According to HSE06, CdHgSeTe (space group Pmn2<sub>1</sub>) (in the HgZnSeTe lattice) has a calculated direct band gap of 0.721 eV.